Simulation summary

Formula  Symmetry  System  Functional  Remark  Lattice thermal conductivity at 200 K [W/(m K)]  Lattice thermal conductivity at 400 K [W/(m K)]  Lattice thermal conductivity at 600 K [W/(m K)]
zinc-blende silicon carbide  -  Sb on the C site, net charge +1 per defect, number density 1 x 10^20/cm^3, scattering by free charge carriers excluded  HSE06 (partly with r2SCAN force constants) + T-matrix and Boltzmann transport  the same calculation in r2SCAN missed its lab check on dopants that give free carriers; the defect's scattering is probably a little low; may not be converged in the phonon mesh  233  153  115
ZnInGaO4 (indium gallium zinc oxide)  No. 160  Li interstitial defect, ordered structure, charge state +1, phonon-carrier scattering neglected, defect concentration 1×10²⁰ cm⁻³, directionally averaged  PBEsol (partly with r2SCAN force constants) + T-matrix and Boltzmann transport  the same calculation in r2SCAN missed its lab check on dopants that give free carriers; the defect's scattering is probably a little low; the real, disordered material conducts heat much less well  33.8  14.7  9.38
α-gallia  -  Zr on the Ga site, charge state +1, free-carrier scattering neglected, defect concentration 1 × 10²⁰ cm⁻³, directionally averaged  PBEsol (partly with r2SCAN force constants) + T-matrix and Boltzmann transport  the same calculation in r2SCAN missed its lab check on dopants that give free carriers; the defect's scattering is probably a little low  23.0  10.3  6.81
C  Fd-3m  Ga on C's site, charge -1, no free-carrier scattering, 1e20 defects/cm³  PBEsol (partly with r2SCAN force constants) + T-matrix and Boltzmann transport  the same calculation in r2SCAN missed its lab check on dopants that give free carriers  941  506  433